Simulation summary

Q: What does r2SCAN meta-GGA give for W3Mn2Al (space group P-3m1)?
A: The max. atomic moment is 3.08 Bohr magnetons, the magnetization is 0.64 T, the abs(P(EF)) is 33 % and the lowest energy among non-FM spin configurations, referenced to FM is 88 meV per magnetic atom.